Simulation summary

orthorhombic Ti5MnIr6 intermetallic (Immm), Zr_Ti center (next to 8 Ir), 1 in 10
functional: HSE
density of states within about 0.4 eV of the Fermi level: 0.348 states/eV per atom
spin polarisation near the Fermi level: 0.41 %
net spin moment of the cell: 6.882 μB
largest spin moment on one atom: 4.152 μB

TaPt9Ga2 (P4/mmm)
functional: r²SCAN+SOC
density of states within about 0.4 eV of the Fermi level: 0.403 states/eV per atom

rhombohedral Ca3PtZn8 intermetallic (R-3m), Cu_Zn center (6-fold site), 1 in 32
functional: HSE
density of states within about 0.4 eV of the Fermi level: 0.369 states/eV per atom

hexagonal titanium germanide Ti5Ge3 (P6_3/mcm)
functional: r²SCAN+SOC
density of states within about 0.4 eV of the Fermi level: 0.671 states/eV per atom

hexagonal zirconium(II) oxide
functional: LDA
density of states within about 0.4 eV of the Fermi level: 0.115 states/eV per atom

orthorhombic CoIn2Cu2 intermetallic (Fmmm)
functional: TM
density of states within about 0.4 eV of the Fermi level: 0.801 states/eV per atom
spin polarisation near the Fermi level: -54.98 %
largest spin moment on one atom: 1.479 μB

tetragonal TaPt intermetallic (P4/nmm), Pd_Pt center, 1 in 16
functional: SG4
density of states within about 0.4 eV of the Fermi level: 0.498 states/eV per atom

TiMoReS6, neutral Mo-on-S antisite (next to 2 Mo and 1 Ti) in a sheet, 27-atom cell
functional: HSE
density of states within about 0.4 eV of the Fermi level: 0.138 states/eV per atom

rhombohedral scandium nitride Sc2N (R-3m), V_N⁰ center (site 2 of 2), 24-atom cell
functional: LDA
density of states within about 0.4 eV of the Fermi level: 0.966 states/eV per atom

RhPd3 (I4/mmm), Pt substituting for Pd (site 1 of 2), 1 in 24
functional: r²SCAN
remark: doubtful
density of states within about 0.4 eV of the Fermi level: 1.161 states/eV per atom
net spin moment of the cell: 19.8 μB
largest spin moment on one atom: 1.325 μB

Zr6C2NSe3 (C2/m), Cl substituting for Se (site 1 of 2), 1 in 9
functional: r²SCAN
density of states within about 0.4 eV of the Fermi level: 0.400 states/eV per atom

hexagonal SrRh6SbAs3 (P-6m2), As_Rh⁰ center (4-fold site), 33-atom cell
functional: MS-B86bl
density of states within about 0.4 eV of the Fermi level: 0.494 states/eV per atom

cubic ytterbium platinum antimonide YbPtSb (F-43m), Yb_Pt⁰ center, 24-atom cell
functional: HISS
density of states within about 0.4 eV of the Fermi level: 0.565 states/eV per atom

tetragonal Ti2CuSn intermetallic (P4/mmm)
functional: r²SCAN+SOC
density of states within about 0.4 eV of the Fermi level: 0.949 states/eV per atom

tetragonal Y5Ru4Ga intermetallic (P4/mmm)
functional: r²SCAN
density of states within about 0.4 eV of the Fermi level: 0.622 states/eV per atom

hexagonal YNi2Al3 intermetallic (P6/mmm), Ga_Al center (site 1 of 2), 1 in 18
functional: HISS
density of states within about 0.4 eV of the Fermi level: 0.329 states/eV per atom

tetragonal niobium monoboride (I4_1/amd)
functional: GGA-PBEsol
density of states within about 0.4 eV of the Fermi level: 0.267 states/eV per atom

tetragonal Pd8Au intermetallic (I4/mmm), V_Pd⁰ center (next to 2 Au and 10 Pd), 27-atom cell
functional: BEEF-vdW
density of states within about 0.4 eV of the Fermi level: 1.663 states/eV per atom

monoclinic zirconium niobium nitride Zr3Nb4N7 (Cm), V_Zr⁰ center (site 3 of 3), 42-atom cell
functional: MS-PBEl
density of states within about 0.4 eV of the Fermi level: 0.251 states/eV per atom

cubic NbIrNi4 intermetallic (F-43m), V_Ni⁰ center, 24-atom cell
functional: HSE03
density of states within about 0.4 eV of the Fermi level: 0.461 states/eV per atom
spin polarisation near the Fermi level: -8.47 %
largest spin moment on one atom: 1.002 μB

trigonal Sr2Ca4La intermetallic (P3m1), V_Ca⁰ center (next to 6 Ca and 6 Sr), 28-atom cell
functional: PBEsol+SOC
density of states within about 0.4 eV of the Fermi level: 1.424 states/eV per atom

Sr2Pt4GaAl3 (P-4m2), neutral Pt vacancy (site 2 of 3), 30-atom cell
functional: HSE
density of states within about 0.4 eV of the Fermi level: 0.363 states/eV per atom

Ti2PdSi2 (P4/mbm)
functional: optB88-vdW
density of states within about 0.4 eV of the Fermi level: 0.608 states/eV per atom

trigonal tungsten molybdenum chromium nitride WMo2CrN4 (P3m1), C_N center (site 5 of 8), 12.5% C
functional: HSE
remark: doubtful: the average over energy may be far from the value at the Fermi level itself, and can even change the other way
density of states within about 0.4 eV of the Fermi level: 0.284 states/eV per atom

trigonal Co5Cu2 intermetallic (P3m1), Pt_Co center (site 10 of 10), 3.33% Pt
functional: GGA-PBEsol
density of states within about 0.4 eV of the Fermi level: 0.868 states/eV per atom
spin polarisation near the Fermi level: -48.03 %
net spin moment of the cell: 45.45 μB
largest spin moment on one atom: 1.634 μB

La2Pt3NiSi4 (C222), Ge substituting for Si (site 2 of 3), 1 in 12
functional: rev-vdW-DF2
density of states within about 0.4 eV of the Fermi level: 0.532 states/eV per atom

tetragonal manganese germanide MnGe2 (I4/mcm)
functional: r²SCAN
density of states within about 0.4 eV of the Fermi level: 0.429 states/eV per atom
spin polarisation near the Fermi level: -22.88 %
largest spin moment on one atom: 2.270 μB

trigonal zirconium copper aluminum silicide Zr3CuAl3Si2 (P31m), In_Al center, 1 in 9
functional: r²SCAN+SOC
density of states within about 0.4 eV of the Fermi level: 0.367 states/eV per atom

monoclinic magnesium ruthenium cobalt antimonide Mg2RuCoSb2 (C2/c), V_Co⁰ center, 24-atom cell
functional: GGA-PBEsol
density of states within about 0.4 eV of the Fermi level: 0.591 states/eV per atom
net spin moment of the cell: 0.000 μB
largest spin moment on one atom: 0.000 μB

Heusler TiCu2Al, Cr_Ti center, 1 in 8
functional: HSE
density of states within about 0.4 eV of the Fermi level: 0.276 states/eV per atom
spin polarisation near the Fermi level: 12.59 %
net spin moment of the cell: 3.818 μB
largest spin moment on one atom: 3.886 μB

6R-CaSi2 (R-3m), neutral Ca vacancy, 24-atom cell
functional: SCAN+rVV10
remark: doubtful
density of states within about 0.4 eV of the Fermi level: 0.168 states/eV per atom

tetragonal yttrium scandium indium nitride YSc2InN (P4/mmm)
functional: HSE
density of states within about 0.4 eV of the Fermi level: 0.402 states/eV per atom